| crystal | symmetry | functional | ratio of absorption cross-section to particle volume for a small sphere suspended in water at wavelengths of 400 to 700 nm [μm²/μm³] | ratio of absorption cross-section to particle volume for a small sphere suspended in water at wavelengths of 700 to 1350 nm [μm²/μm³] |
|---|---|---|---|---|
| TiMoB₂ | Amm2 | r2SCAN | 14 | 3.7 |